Simulation summary

We ran r2SCAN meta-GGA on Tl3PbNi4O14 (R-3m) and found that its total magnetic moment per atom is 0.1 Bohr magnetons per atom.
We ran r2SCAN meta-GGA on Y2Si5 (I4_1/amd) and found that its total magnetic moment per atom is 0.0 Bohr magnetons per atom.
When CoGaSe3 (Pmc21) is calculated with r²SCAN+rVV10, the total magnetic moment per atom is 0.0 Bohr magnetons per atom.
We ran r²SCAN+rVV10 on MgSeO3 (P-1) and found that its total magnetic moment per atom is 0.0 Bohr magnetons per atom.
We ran HSEsol on Ir2WO6 (P4_2/mnm) and found that its total magnetic moment per atom is 0.0 Bohr magnetons per atom.
We ran r2SCAN meta-GGA on Ra5Pb2Te4 (R-3m) and found that its total magnetic moment per atom is 0.0 Bohr magnetons per atom.
When Cs3MnCl5 (I4/mcm) is calculated with r²SCAN+U+rVV10 (remark: the magnetic order is undecided), the total magnetic moment per atom is 0.0 Bohr magnetons per atom.
We ran r2SCAN meta-GGA on BaSrIn2Se5 (Cc) and found that its total magnetic moment per atom is 0.0 Bohr magnetons per atom.
We ran rev-vdW-DF2 on PoTeSe (P3m1) and found that its total magnetic moment per atom is 0.0 Bohr magnetons per atom.
When Ni2SiO4 (Imma) is calculated with r²SCAN+U (remark: the magnetic order is undecided), the total magnetic moment per atom is 0.0 Bohr magnetons per atom.
We ran r2SCAN meta-GGA on perovskite-type RbNbO3 (Amm2) and found that its total magnetic moment per atom is 0.0 Bohr magnetons per atom.
When Mn5Fe2O8 (P1) is calculated with r²SCAN+U, the total magnetic moment per atom is 0.0 Bohr magnetons per atom.
When BaAs2O6 (R3) is calculated with r2SCAN meta-GGA, the total magnetic moment per atom is 0.0 Bohr magnetons per atom.
We ran r2SCAN meta-GGA on IrSe2 (P-3m1) and found that its total magnetic moment per atom is 0.0 Bohr magnetons per atom.
When Sc3Si4Bi3 (P2_1/m) is calculated with r²SCAN+rVV10, the total magnetic moment per atom is 0.0 Bohr magnetons per atom.
We ran r²SCAN+U on SrV2O4 (I41/amd) and found that its total magnetic moment per atom is 0.6 Bohr magnetons per atom.
We ran r2SCAN meta-GGA on Ti2VAl (P4_2/mmc) (remark: the magnetic order is undecided) and found that its total magnetic moment per atom is 0.1 Bohr magnetons per atom.
We ran r2SCAN meta-GGA on BaHg2(AsO4)2 (C2/m) and found that its total magnetic moment per atom is 0.0 Bohr magnetons per atom.
When Ba2BeN2 (C2/m) is calculated with r2SCAN meta-GGA, the total magnetic moment per atom is 0.0 Bohr magnetons per atom.
When Ta3V (Pm) is calculated with r2SCAN meta-GGA, the total magnetic moment per atom is 0.0 Bohr magnetons per atom.
We ran r²SCAN+U on TaV3O8 (C2) and found that its total magnetic moment per atom is 0.3 Bohr magnetons per atom.
We ran r²SCAN+rVV10 on Y2RuO7 (P-1) (remark: the magnetic order is undecided) and found that its total magnetic moment per atom is 0.0 Bohr magnetons per atom.
When PdTeO4 (P2/m) is calculated with r²SCAN+rVV10, the total magnetic moment per atom is 0.0 Bohr magnetons per atom.
We ran r2SCAN meta-GGA on Au2IrO3 (P6/mmm) and found that its total magnetic moment per atom is 0.0 Bohr magnetons per atom.